Simulation summary

DFT (PBEsol) gives LuPdAu<sub>2</sub> (P4/mmm) a total magnetic moment per atom of 0.0 μB per atom.
r2SCAN+U ΔSCF, scaled to measurement predicts that K2NaAlP2 (Ibam) has an estimated E<sub>abs</sub> (Eu²⁺, lowest 4f→5d) of 1.79 eV.
Quantum ESPRESSO (PBE, charged gate) gives H|Si2|Br at +1% strain with 16×10¹² holes per cm² a gate voltage V<sub>g</sub> of -1.42 V and a capacitive effective thickness of 1.73 nm.
VASP (PBEsol with hybrid band edges) predicts that Tl-doped Ge with a doping level of 10^17.7 cm⁻³ and a growth temperature of 400 °C (remark: in holes, at the solubility limit) has a doping limit in cm⁻³ (log10) of 13.63.
Our DFT code (r2SCAN) predicts that GaSb doped to 10^19.38 cm⁻³ with zinc, grown at 400 °C in 10^−1 bar of hydrogen with the anion chemical potential a fraction 0.6 of the way from the anion-poor to the anion-rich limit, and subsequently annealed at 400 °C (remark: an upper limit) has a log₁₀(compensating charge density/cm⁻³) of 12.
Our DFT code (PBE) gives Zr Σ7(21-30) with Cu and Pd a grain boundary energy of -0.270 J/m2, a grain boundary segregation energy of -1.11 eV per solute and a grain boundary expansion of 0.594 Å.
r2SCAN meta-GGA predicts that ThAsSe (P4/nmm) has a total magnetic moment per atom of 0.0 μB per atom.
r2SCAN+rVV10 predicts that BaLa<sub>2</sub>C<sub>6</sub> (I4/mmm) has a ΔE<sub>f</sub> of -0.2 eV per atom.
r2SCAN meta-GGA predicts that ScRuGe (P-62m) has a total magnetic moment per atom of 0.0 μB per atom.
r2SCAN+rVV10, averaged at 300 K predicts that Li<sub>2</sub>PdF<sub>4</sub> (P2<sub>1</sub>/c) has a direction-averaged hole mass of 1.41 m_0.
r2SCAN meta-GGA predicts that the (0001) surface plane of W<sub>12</sub>HgC<sub>11</sub> (P-6m2) (another cut) has a surface energy of 1.5 J/m2.
Our DFT code (r2SCAN) gives WS<sub>2</sub> doped to 10^20.55 cm⁻³ with niobium and grown at 1100 °C with the anion chemical potential a fraction 0.88 of the way from the anion-poor to the anion-rich limit (remark: an upper limit) a log₁₀(compensating charge density/cm⁻³) of 12.
r2SCAN+rVV10 predicts that CsHf2N3 (P63/mmc) has a total magnetic moment per atom of 0.0 μB per atom.
r2SCAN meta-GGA gives ZrCuGe<sub>2</sub> (P4/nmm) a crystallographic density D<sub>x</sub> of 7.55 g/cc, a decomposition energy (negative if stable) of -15 meV/atom, a cohesive energy of 4.84 eV per atom and a density of states at the Fermi energy of 0.40 per eV per atom.
DFT (PBE) predicts that the (103) surface of TiPS (Immm) has a surface energy of 0.8 J/m2.
r2SCAN meta-GGA gives the (10-10) surface plane of Au<sub>5</sub>Ga (P6<sub>3</sub>/mcm) a surface energy of 0.7 J/m2.